Crystal & Case & Functional & Remark & Vacuum level offset between the modified and unmodified surfaces (modified minus unmodified), referenced to the bulk-like region of the slab [eV] \\
\hline
amorphous HfO$_{2}$ after F-for-OH substitution at 1.7 nm⁻², from an initial OH coverage of 6.7 nm⁻² & in-plane supercell area: 1.20 nm2 & RPBE//r²SCAN+rVV10 & one patch of a glass that a learned potential made & 0.44 \\
Si(110), each top Si atom capped by one H, after adsorption of 2.4 HCl nm⁻² & in-plane supercell area: 1.25 nm2 & rev-vdW-DF2//r²SCAN+rVV10 & a rebuilt layer, which a real surface needn't reach; r2SCAN+rVV10 missed its lab check on level shifts & 0.32 \\